r2SCAN run on Cd4SSe2Te in P3m1, no. 156, +0.75% biaxial strain in the (0001) plane finished: strain energy = 0.654 meV atom⁻¹, avg. in-plane stress (+ = tension) = 0.599 GPa
r2SCAN run on YLuO3 in P3m1, no. 156, +1.6% uniaxial strain along [0001] finished: strain energy = 1.350 meV atom⁻¹, uniaxial tensile stress (negative in compression) = 2.236 GPa
r2SCAN run on RbKAs2F12 in P-1, +1.6% biaxial strain in the (001) plane finished: strain energy = 0.742 meV atom⁻¹, avg. in-plane stress (+ = tension) = 0.500 GPa
PBE+D3(BJ) run on Ga2NP in Cm, +0.5% uniaxial strain along [001] finished: strain energy = 0.196 meV atom⁻¹, uniaxial tensile stress (negative in compression) = 0.799 GPa